* triclinic Bi<sub>3</sub>SbSi<sub>2</sub>O<sub>10</sub> (P1): r2SCAN (remark: doubtful: the cell and its end members may not have kept one structure) ΔH<sub>mix</sub> relative to Bi<sub>2</sub>SiO<sub>5</sub> (Cmc21) and Sb<sub>2</sub>SiO<sub>5</sub> (Cmc21) 1.536 meV/atom